Computed values

rhombohedral gallium(III) sulfide (Ga2S3) (space group R-3c, No. 167), (0001)-plane biaxial strain: +2.4% / CHGNet 0.3.0 (machine-learned potential) / lowest optical phonon at the zone centre (negative if imaginary): 17.90 cm⁻¹
rhombohedral rubidium germanium iodide (space group R3m, No. 160) / LDA / lowest optical phonon at the zone centre (negative if imaginary): 22.83 cm⁻¹
hexagonal RbSr2AsI2 (space group P-6m2, No. 187) / PET-MAD-S 1.6 (machine-learned potential) / lowest optical phonon at the zone centre (negative if imaginary): 41.84 cm⁻¹
2H-aluminum nitride, uniaxial [0001] strain of -2% / PBE / lowest optical phonon at the zone centre (negative if imaginary): 242.7 cm⁻¹
SnSi3C4 (space group P3m1), +2.25% biaxial strain in the (0001) plane / PBE / lowest optical phonon at the zone centre (negative if imaginary): 115.3 cm⁻¹ / mean electronic relative permittivity: 7.932
CdHgSTe (space group P3m1), +1% uniaxial strain along [0001] / PBEsol+D3 / lowest optical phonon at the zone centre (negative if imaginary): 15.60 cm⁻¹
WPI, 2D slab, isotropic in-plane strain of +1.5% / MACE-MPA-0 (machine-learned potential) / lowest optical phonon at the zone centre (negative if imaginary): 92.58 cm⁻¹
trigonal SnSi5 (space group P3m1, No. 156), (0001)-plane biaxial strain: -2.4% / r2SCAN / lowest optical phonon at the zone centre (negative if imaginary): 71.07 cm⁻¹
orthorhombic SiGe (space group Pmma, No. 51), (010)-plane biaxial strain: +1% / LDA / lowest optical phonon at the zone centre (negative if imaginary): 103.5 cm⁻¹
orthorhombic Sc2SnO5 (space group Pnma, No. 62) / SevenNet-l3i5 (machine-learned potential) / lowest optical phonon at the zone centre (negative if imaginary): 37.27 cm⁻¹
rhombohedral La2NP (space group R-3m, No. 166), (0001)-plane biaxial strain: +0.5% / PBE / lowest optical phonon at the zone centre (negative if imaginary): -117.4 cm⁻¹
hexagonal Ru2P3 (space group P6_3/mmc, No. 194) / MACE-MPA-0 (machine-learned potential) / lowest optical phonon at the zone centre (negative if imaginary): -32.41 cm⁻¹
trigonal WSSe (space group P-3m1, No. 164), uniaxial [11-20] strain of -1.5% / CHGNet 0.3.0+D3(BJ) (machine-learned potential) / lowest optical phonon at the zone centre (negative if imaginary): 18.38 cm⁻¹
monoclinic Si2GeSb4 (space group P2_1/m, No. 11) / PET-MAD-S 1.6 (machine-learned potential) / lowest optical phonon at the zone centre (negative if imaginary): -41.03 cm⁻¹
MgZnO2 (space group P4/mmm), +1.5% uniaxial strain along [110] / PBEsol / lowest optical phonon at the zone centre (negative if imaginary): 169.2 cm⁻¹ / mean electronic relative permittivity: 4.290
SnPtS4, sheet / PET-OMat-S (machine-learned potential) / lowest optical phonon at the zone centre (negative if imaginary): 101.8 cm⁻¹